Formula, Symmetry, System, Functional, Remark, Result
C, Fd-3m, "Cl on C's site, charge -1, 2 unpaired electrons, no free-carrier scattering", PBEsol (partly with r2SCAN force constants) + T-matrix and Boltzmann transport, "the same calculation in r2SCAN missed its lab check on dopants that give free carriers; leaves out scattering by the defect's spin or reorientation; from a small supercell, whose images affect the defect strongly; the force constants are rough", lattice thermal conductivity at 300 K for a defect concentration of 1 × 10¹⁷ cm⁻³ 2290 W m-1 K-1; lattice thermal conductivity at 300 K for a defect concentration of 1 × 10¹⁸ cm⁻³ 2120 W m-1 K-1; κL at 300 K with 1 × 10¹⁹ defects/cm³ 1400 W m-1 K-1; lattice thermal conductivity (LTC) with 1 × 10^20 defects/cm^3 at T = 300 K 542 W m-1 K-1
4H-SiC, P63mc, "interstitial Mn, 4H polytype, charge +1, no free-carrier scattering, averaged over directions", PBEsol (partly with r2SCAN force constants) + T-matrix and Boltzmann transport, the same calculation in r2SCAN missed its lab check on dopants that give free carriers; the defect's scattering is probably a little low, lattice thermal conductivity at 300 K for a defect concentration of 1 × 10¹⁷ cm⁻³ 425 W m-1 K-1; lattice thermal conductivity at 300 K for a defect concentration of 1 × 10¹⁸ cm⁻³ 418 W m-1 K-1; κL at 300 K with 1 × 10¹⁹ defects/cm³ 369 W m-1 K-1; lattice thermal conductivity (LTC) with 1 × 10^20 defects/cm^3 at T = 300 K 211 W m-1 K-1; lattice thermal conductivity at 300 K for a defect concentration of 1 × 10²¹ cm⁻³ 81.6 W m-1 K-1
zinc-blende GaP, F-43m, "Ge on Ga's site, charge +1, no free-carrier scattering, 1e20 defects/cm³", r2SCAN + T-matrix and Boltzmann transport, this method missed its lab check on dopants that give free carriers; the defect's scattering is probably a little low, κph at 300 K for a 20 nm phonon-boundary scattering length 7.71 W m-1 K-1; κph at 300 K for a 100 nm phonon-boundary scattering length 20.9 W m-1 K-1; κph at 300 K for a 1000 nm phonon-boundary scattering length 54.1 W m-1 K-1
corundum (Al2O3), -, "C at the Al position, 1×10²⁰ cm⁻³ defects in the +1 charge state, C displaced from the lattice site on relaxation, without phonon–carrier scattering", r2SCAN + T-matrix and Boltzmann transport, this method missed its lab check on dopants that give free carriers; the defect's scattering is probably a little low, κ_lat perpendicular to c at 300 K 30.0 W m-1 K-1; c-axis lattice thermal conductivity κL at 300 K 30.8 W m-1 K-1
ZnInGaO4, R3m, "Mg on In's site, ordered model, charge -1, no free-carrier scattering, 1e20 defects/cm³", PBEsol (partly with r2SCAN force constants) + T-matrix and Boltzmann transport, "the same calculation in r2SCAN missed its lab check on dopants that give free carriers; the defect's scattering is probably a little low; the real, disordered material conducts heat much less well", κ_lat perpendicular to c at 300 K 23.3 W m-1 K-1; c-axis lattice thermal conductivity κL at 300 K 17.6 W m-1 K-1
argutite (GeO2), -, "Sn at the Ge position, neutral, defect concentration 1 × 10²⁰ cm⁻³", HSE06 (partly with r2SCAN force constants) + T-matrix and Boltzmann transport, the same calculation in r2SCAN missed its lab check, κ_lat perpendicular to c at 300 K 37.8 W m-1 K-1; c-axis lattice thermal conductivity κL at 300 K 61.8 W m-1 K-1
wurtzite AlN, "P63mc, hexagonal", "Sb at the Al position, charge state -2, free-carrier scattering neglected, defect concentration 1 × 10²⁰ cm⁻³, directionally averaged", HSE06 (partly with r2SCAN force constants) + T-matrix and Boltzmann transport, "the same calculation in r2SCAN missed its lab check on dopants that give free carriers; from a small supercell, whose images affect the defect strongly", "κL (300 K, defect mass perturbation only) 139 W m-1 K-1"
beta-Si3N4, P63/m, "Au on Si's site, charge -3, Au relaxed off the site, no free-carrier scattering, 1e20 defects/cm³", r2SCAN + T-matrix and Boltzmann transport, this method missed its lab check on dopants that give free carriers; the defect's scattering is probably a little low; this method makes the pure crystal's conductivity far too high, κ_lat perpendicular to c at 300 K 30.0 W m-1 K-1; c-axis lattice thermal conductivity κL at 300 K 57.9 W m-1 K-1
monoclinic HfO2, P21/c, "P on Hf's site, charge +1, P relaxed off the site, no free-carrier scattering, 1e20 defects/cm³, averaged over directions", PBEsol (partly with r2SCAN force constants) + T-matrix and Boltzmann transport, the same calculation in r2SCAN missed its lab check on dopants that give free carriers; the host's anharmonic force constants fit less well than usual, "κL (300 K, defect mass perturbation only) 12.3 W m-1 K-1"
α-Ga2O3, -, "Mg at the Ga position, charge state -1, free-carrier scattering neglected, defect concentration 1 × 10²⁰ cm⁻³, directionally averaged", HSE06 (partly with r2SCAN force constants) + T-matrix and Boltzmann transport, the same calculation in r2SCAN missed its lab check on dopants that give free carriers; the defect's scattering is probably a little low, lattice thermal conductivity at 300 K with defect scattering from force-constant changes only 14.5 W m-1 K-1
cubic InP, "F-43m, cubic", "Nb at the In position, charge q = 0, 2S = 2, n_def = 1×10²⁰ cm⁻³", HSE06 (partly with r2SCAN force constants) + T-matrix and Boltzmann transport, "the same calculation in r2SCAN missed its lab check; leaves out scattering by the defect's spin or reorientation; from a small supercell, whose images affect the defect strongly", κph at 300 K for a 20 nm phonon-boundary scattering length 4.50 W m-1 K-1; κph at 300 K for a 100 nm phonon-boundary scattering length 11.3 W m-1 K-1; κph at 300 K for a 1000 nm phonon-boundary scattering length 26.0 W m-1 K-1
wurtzite GaN, -, "Li at the Ga position, q = -2, w/o free-carrier scattering, directional avg.", HSE06 (partly with r2SCAN force constants) + T-matrix and Boltzmann transport, the same calculation in r2SCAN missed its lab check on dopants that give free carriers; the defect's scattering is probably a little low, lattice thermal conductivity at 300 K for a defect concentration of 1 × 10¹⁷ cm⁻³ 238 W m-1 K-1; lattice thermal conductivity at 300 K for a defect concentration of 1 × 10¹⁸ cm⁻³ 236 W m-1 K-1; κL at 300 K with 1 × 10¹⁹ defects/cm³ 214 W m-1 K-1; lattice thermal conductivity (LTC) with 1 × 10^20 defects/cm^3 at T = 300 K 135 W m-1 K-1; lattice thermal conductivity at 300 K for a defect concentration of 1 × 10²¹ cm⁻³ 51.2 W m-1 K-1
zinc blende Ge0.5Si0.5, -, "Cr at the Si position, ordered structure, neutral charge state, 2 unpaired electrons", r2SCAN + T-matrix and Boltzmann transport, "this method missed its lab check; leaves out scattering by the defect's spin or reorientation; the real, disordered material conducts heat much less well", lattice thermal conductivity at 300 K for a defect concentration of 1 × 10¹⁷ cm⁻³ 127 W m-1 K-1; lattice thermal conductivity at 300 K for a defect concentration of 1 × 10¹⁸ cm⁻³ 123 W m-1 K-1; κL at 300 K with 1 × 10¹⁹ defects/cm³ 98.5 W m-1 K-1; lattice thermal conductivity (LTC) with 1 × 10^20 defects/cm^3 at T = 300 K 50.4 W m-1 K-1; lattice thermal conductivity at 300 K for a defect concentration of 1 × 10²¹ cm⁻³ 18.2 W m-1 K-1
rutile SnO2, P42/mnm, "Al on Sn's site, charge -1, no free-carrier scattering, 1e20 defects/cm³, averaged over directions", HSE06 (partly with r2SCAN force constants) + T-matrix and Boltzmann transport, the same calculation in r2SCAN missed its lab check on dopants that give free carriers; the defect's scattering is probably a little low, lattice thermal conductivity at 300 K with defect scattering from force-constant changes only 40.7 W m-1 K-1
zinc blende GaAs, -, "Li at the Ga position, -2 charge state, 1 × 10²⁰ defects per cm³, excluding phonon scattering by free carriers", PBEsol (partly with r2SCAN force constants) + T-matrix and Boltzmann transport, "the same calculation in r2SCAN missed its lab check on dopants that give free carriers; the defect's scattering is probably a little low; the change in the bonds probably reaches beyond the atoms calculated; from a small supercell, whose images affect the defect strongly", κph at 300 K for a 20 nm phonon-boundary scattering length 4.65 W m-1 K-1; κph at 300 K for a 100 nm phonon-boundary scattering length 8.26 W m-1 K-1; κph at 300 K for a 1000 nm phonon-boundary scattering length 13.4 W m-1 K-1
cubic BAs, "F-43m, cubic", "Fe at the B position, charge state q = 0, spin S = 1/2, defect density 1×10²⁰ cm⁻³", HSE06 (partly with r2SCAN force constants) + T-matrix and Boltzmann transport, "the same calculation in r2SCAN missed its lab check; leaves out scattering by the defect's spin or reorientation; rough, as its spin state depends on the k-points", κph at 300 K for a 20 nm phonon-boundary scattering length 16.6 W m-1 K-1; κph at 300 K for a 100 nm phonon-boundary scattering length 37.0 W m-1 K-1; κph at 300 K for a 1000 nm phonon-boundary scattering length 55.7 W m-1 K-1